antifluorite K₂O (Fm3̄m), -0.8% uniaxial strain along [111]
functional: PBEsol
lowest ω_opt(Γ) (< 0 if imaginary): 156.1 1/cm
mean electronic dielectric constant ε∞: 3.204
polarization-averaged long-wavelength refractive index: 1.790
ne − no: 0.003